[HSE06 + one-dimensional multiphonon theory] baddeleyite-type hafnium oxide, Hf vacancy, N↑ − N↓ equivalent to 1 μB at q = -1 and 0 μB at q = -2, higher-lying local minimum at q = -2 (remark: one charge is never the lowest (negative U); one vibration describes it poorly; the host also self-traps holes; from an extrapolated curve; near or past the s-wave limit, so it only shows fast capture; such values missed their lab check badly, and real capture can be far faster): direct multiphonon hole capture cross-section at 300 K, charge state -2 = 1.2e-14 cm², direct multiphonon hole capture cross-section at 150 K, charge state -2 = 1.2e-14 cm², direct multiphonon hole capture cross-section at 450 K, charge state -2 = 1.5e-14 cm², direct multiphonon rate coefficient for hole capture at T = 300 K into the defect with initial charge q = -2 = 8.2e-08 cm³/s, E_a of the hole-capture cross-section σ_p(T) around 300 K (initial charge state q = -2) = 0.01 eV